PBEsol run on monoclinic ZrCu (space group Cm) finished: density of states within about 0.2 eV of the Fermi energy = 1.002 states/eV per atom
PBE run on orthorhombic TiScN2 (space group Pmmn), uniaxial strain ε = +2% along [010] finished: density of states within about 0.2 eV of the Fermi energy = 0.317 states/eV per atom, ΔE vs. the undeformed cell = 5.197 meV/atom, uniaxial normal stress (compression negative) = 7.825 GPa